Simulation summary

With r²SCAN + harmonic transition-state theory, we obtain for S migration by the interstitial mechanism in TiN (space group Fm-3m) (at rest S takes a site of N and pushes that atom out) (remark: not checked against measurements; the small cell strains the interstitial, raising its energy; the small cell strains the saddle, raising its energy; most of the impurity would be trapped at vacancies, so a measured diffusivity would be lower) a log₁₀ D (D in m²/s) at 100 °C of -46.7, a log₁₀ D (D in m²/s) at 400 °C of -28.9, a log₁₀ D (D in m²/s) at 800 °C of -20.6, a diffusion activation energy Q (from the slope of the Arrhenius plot at 400 °C) of 2.95 eV and a base-10 logarithm of the Arrhenius prefactor for diffusion in m²/s at 400 °C of -6.8.

With rev-vdW-DF2, we obtain for SiH3Cl* on Si-terminated NiSi2(111) (remark: this method missed its lab check on binding energies) a harmonic-oscillator adsorption free energy at 10 Pa, 200 °C of 0.79 eV, a harmonic-oscillator adsorption free energy at 10 Pa, 300 °C of 1.00 eV and a harmonic-oscillator adsorption free energy at 10 Pa, 400 °C of 1.20 eV.

Calculations on Rh-site Pb at the energy barrier top for 1/6[11-2] shear on (111) in rhodium (space group Fm-3m) with r²SCAN (remark: not checked against measurements) yield a segregation energy at the site closest to the fault plane (negative = bound) of -0.250 eV and a Δγ per 1% of sites (dilute random solution estimate) of -13.6 mJ/m².

Calculations on the intrinsic-type stacking fault on the (111) plane of germanium (space group Fd-3m) (2×10²⁰ e⁻/cm³ in the conduction band) with r²SCAN (remark: not checked against measurements) yield a fault energy per unit area of 76.7 mJ/m².